First-principles data

crystal; system; theory; remark; IR intensity per cell with the field normal to the surface [km/mol]
Si(100)-(2×1) with coadsorbed OH and H (one pair per dimer, all OH along one edge of the dimer row); band of the bend of OH bonded to Hf and Si (one mode per cell) at the reacting site after the step O-H* + HfCl4 → O-HfCl3* + HCl, computational cell 1.2 nm² in area; DFT-PBEsol; "not checked against measurements; the product may have lower forms"; 130
α-cristobalite SiO2(101) with 4.9 single silanols per nm²; "band of the O-H stretch of OH bonded to Hf (the 3rd highest in wavenumber of 3 such; one mode per cell) at the reacting site before the step Hf-O-H* + SiCl4 → Hf-O-SiCl3* + HCl (earlier: HfCl4 binds at O-H and loses Cl as HCl, then H2O replaces the grafted group's Cl with OH, releasing HCl (three times)), 1.6 nm² cell"; DFT-PBEsol; not checked against measurements; 23